formula	case	method	remark	result
F_O defect in melt-quenched amorphous InGaZnO4 (quench rate: 3 K/ps)	charge -1, as a fluoride ion, with two electrons trapped near it, with F bonded to Zn at 1.93 Å, Ga at 2.09 Å	DFT (r2SCAN)	a learned potential made the glass	harmonic frequency of the defect's highest localized mode with the host clamped 405 cm⁻¹; Bader partial charge on that fluorine -0.81 e
O-site Cl dopant in amorphous InGaZnO (In/Ga/Zn = 2/1/2)	charge -1, as a chloride ion, with two electrons trapped near it, with Cl bonded to Zn at 2.70 Å, In at 2.75 Å, In at 2.77 Å, In at 2.79 Å	DFT (r2SCAN)	a learned potential made the glass; the ion has left its site, so it's more like an interstitial near a neutral vacancy	harmonic frequency of the defect's highest localized mode with the host clamped 227 cm⁻¹; Bader partial charge on that chlorine -0.70 e
O-site N dopant in amorphous InGaZnO (In/Ga/Zn = 1/4/1)	charge -1, as a nitride ion, with N bonded to Ga at 1.89 Å, Ga at 1.92 Å, Ga at 1.93 Å, Ga at 2.19 Å	DFT (r2SCAN)	a learned potential made the glass	harmonic frequency of the defect's highest localized mode with the host clamped 716 cm⁻¹; Bader partial charge on that nitrogen -1.62 e
fluorine interstitial (F_i) in a-In-Ga-Zn-O with In:Ga:Zn = 1:3:6	charge -1, as a fluoride ion, with F bonded to Zn at 2.00 Å, Zn at 2.14 Å, Zn at 2.30 Å	DFT (r2SCAN)	a learned potential made the glass	harmonic frequency of the defect's highest localized mode with the host clamped 365 cm⁻¹; Bader partial charge on that fluorine -0.80 e
Cl_O defect in a-Ga-Zn-O (Ga/Zn = 1/5)	charge -1, as a chloride ion, with two electrons trapped near it, with Cl bonded to Zn at 2.35 Å, Zn at 2.47 Å	DFT (r2SCAN)	a learned potential made the glass; the ion has left its site, so it's more like an interstitial near a neutral vacancy	harmonic frequency of the defect's highest localized mode with the host clamped 260 cm⁻¹; Bader partial charge on that chlorine -0.69 e
O-site F dopant in amorphous InGaZnO (In/Ga/Zn = 3/1/2)	charge -1, as a fluoride ion, with two electrons trapped near it, with F bonded to In at 2.13 Å, In at 2.25 Å, In at 2.45 Å	DFT (r2SCAN)	a learned potential made the glass; in a larger cell the conduction band may take its electrons	harmonic frequency of the defect's highest localized mode with the host clamped 368 cm⁻¹; Bader partial charge on that fluorine -0.82 e
oxygen interstitial (O_i) in a-In-Ga-Zn-O with In:Ga:Zn = 1:3:2	charge -2, as an oxide ion, with O bonded to Ga at 1.97 Å, Ga at 2.12 Å, In at 2.13 Å, In at 2.22 Å	DFT (r2SCAN)	a learned potential made the glass	harmonic frequency of the defect's highest localized mode with the host clamped 520 cm⁻¹; Bader partial charge on that oxygen -1.31 e
O-site Cl dopant in amorphous InGaZnO (In/Ga/Zn = 4/1/1)	charge +1, as a chloride ion, with Cl bonded to In at 2.49 Å, In at 2.64 Å, In at 2.72 Å, In at 2.85 Å	DFT (r2SCAN)	a learned potential made the glass	harmonic frequency of the defect's highest localized mode with the host clamped 282 cm⁻¹; Bader partial charge on that chlorine -0.64 e
O interstitial in an amorphous Ga-Zn mixed oxide (Ga:Zn = 5:1 by moles of metal)	charge -2, as an oxide ion, with O bonded to Ga at 1.83 Å, Ga at 1.91 Å, Ga at 1.96 Å	DFT (r2SCAN)	a learned potential made the glass	harmonic frequency of the defect's highest localized mode with the host clamped 670 cm⁻¹; Bader partial charge on that oxygen -1.34 e
F_O defect in a-In-Zn-O (In/Zn = 1/5)	charge +1, as a fluoride ion, with F bonded to Zn at 2.05 Å, In at 2.29 Å, In at 2.33 Å	DFT (r2SCAN)	a learned potential made the glass	harmonic frequency of the defect's highest localized mode with the host clamped 365 cm⁻¹; Bader partial charge on that fluorine -0.81 e
F on O's site in amorphous In-Zn oxide (In:Zn = 1:2)	charge +1, as a fluoride ion, with F bonded to Zn at 1.98 Å, Zn at 2.26 Å, In at 2.33 Å	DFT (r2SCAN)	a learned potential made the glass; a lower form of another sort isn't counted	harmonic frequency of the defect's highest localized mode with the host clamped 363 cm⁻¹; Bader partial charge on that fluorine -0.81 e
O interstitial in an amorphous In-Zn mixed oxide (In:Zn = 1:1 by moles of metal)	charge -2, as an oxide ion, with O bonded to In at 2.17 Å, In at 2.20 Å, In at 2.27 Å, In at 2.36 Å	DFT (r2SCAN)	a learned potential made the glass	harmonic frequency of the defect's highest localized mode with the host clamped 460 cm⁻¹; Bader partial charge on that oxygen -1.28 e
F_O defect in a-In-Zn-O (In/Zn = 5/1)	charge -1, as a fluoride ion, with two electrons trapped near it, with F bonded to In at 2.35 Å, Zn at 2.39 Å, In at 2.49 Å, In at 2.52 Å	DFT (r2SCAN)	a learned potential made the glass; the ion has left its site, so it's more like an interstitial near a neutral vacancy; in a larger cell the conduction band may take its electrons	harmonic frequency of the defect's highest localized mode with the host clamped 264 cm⁻¹; Bader partial charge on that fluorine -0.84 e
F_O defect in a-In-Zn-O (In/Zn = 1/3)	charge +1, as a fluoride ion, with F bonded to Zn at 2.10 Å, Zn at 2.14 Å, Zn at 2.25 Å, In at 2.34 Å	DFT (r2SCAN)	a learned potential made the glass	harmonic frequency of the defect's highest localized mode with the host clamped 312 cm⁻¹; Bader partial charge on that fluorine -0.81 e
F_O defect in a-In-Ga-O (In/Ga = 1/1)	charge -1, as a fluoride ion, with two electrons trapped near it, with F bonded to In at 2.21 Å, In at 2.34 Å, In at 2.44 Å	DFT (r2SCAN)	a learned potential made the glass; the ion has left its site, so it's more like an interstitial near a neutral vacancy	harmonic frequency of the defect's highest localized mode with the host clamped 352 cm⁻¹; Bader partial charge on that fluorine -0.82 e
oxygen interstitial (O_i) in a-In-Ga-Zn-O with In:Ga:Zn = 2:3:1	charge -2, as an oxide ion, with O bonded to Zn at 2.00 Å, Ga at 2.04 Å, In at 2.24 Å, In at 2.28 Å	DFT (r2SCAN)	a learned potential made the glass	harmonic frequency of the defect's highest localized mode with the host clamped 468 cm⁻¹; Bader partial charge on that oxygen -1.30 e
O-site Cl dopant in amorphous InGaZnO (In/Ga/Zn = 2/2/1)	charge -1, as a chloride ion, with two electrons trapped near it, with Cl bonded to Ga at 2.29 Å, In at 2.67 Å, Ga at 2.70 Å	DFT (r2SCAN)	a learned potential made the glass; in a larger cell the conduction band may take its electrons	harmonic frequency of the defect's highest localized mode with the host clamped 280 cm⁻¹; Bader partial charge on that chlorine -0.68 e
O-site N dopant in amorphous InGaZnO (In/Ga/Zn = 3/2/1)	charge -1, as a nitride ion, with N bonded to Ga at 1.94 Å, Ga at 1.99 Å, In at 2.09 Å, In at 2.15 Å	DFT (r2SCAN)	a learned potential made the glass	harmonic frequency of the defect's highest localized mode with the host clamped 661 cm⁻¹; Bader partial charge on that nitrogen -1.56 e
O-site F dopant in amorphous InGaZnO (In/Ga/Zn = 10/1/1)	charge -1, as a fluoride ion, with two electrons trapped near it, with F bonded to In at 2.15 Å, In at 2.25 Å	DFT (r2SCAN)	a learned potential made the glass; in a larger cell the conduction band may take its electrons	harmonic frequency of the defect's highest localized mode with the host clamped 373 cm⁻¹; Bader partial charge on that fluorine -0.80 e
O-site Cl dopant in amorphous InGaZnO (In/Ga/Zn = 5/1/6)	charge +1, as a chloride ion, with Cl bonded to Ga at 2.28 Å, In at 2.59 Å, In at 2.69 Å	DFT (r2SCAN)	a learned potential made the glass	harmonic frequency of the defect's highest localized mode with the host clamped 281 cm⁻¹; Bader partial charge on that chlorine -0.63 e
interstitial Cl in amorphous Ga-Zn oxide (Ga:Zn = 1:2)	charge -1, as a chloride ion, with Cl bonded to Zn at 2.41 Å, Zn at 2.42 Å, Zn at 2.47 Å	DFT (r2SCAN)	a learned potential made the glass	harmonic frequency of the defect's highest localized mode with the host clamped 236 cm⁻¹; Bader partial charge on that chlorine -0.64 e
F_O defect in a-In-Ga-O (In/Ga = 1/2)	charge +1, as a fluoride ion, with F bonded to Ga at 1.86 Å, In at 2.15 Å	DFT (r2SCAN)	a learned potential made the glass	harmonic frequency of the defect's highest localized mode with the host clamped 529 cm⁻¹; Bader partial charge on that fluorine -0.79 e
one added water molecule (whole or as two hydroxyls) in amorphous In-Ga-Zn oxide (In:Ga:Zn = 2:1:1)	charge 0, as two hydroxyls, with O bonded to Ga at 1.86 Å, Zn at 1.95 Å, and O bonded to Ga at 2.03 Å, Zn at 2.05 Å, In at 2.21 Å	DFT (r2SCAN)	a learned potential made the glass	harmonic frequency of the defect's highest localized mode with the host clamped 3339 cm⁻¹; avg. Bader charge per atom of that O -1.29 e
Cl interstitial in an amorphous Ga-Zn mixed oxide (Ga:Zn = 1:1 by moles of metal)	charge -1, as a chloride ion, with Cl bonded to Zn at 2.19 Å, Zn at 2.84 Å	DFT (r2SCAN)	a learned potential made the glass	harmonic frequency of the defect's highest localized mode with the host clamped 302 cm⁻¹; Bader partial charge on that chlorine -0.66 e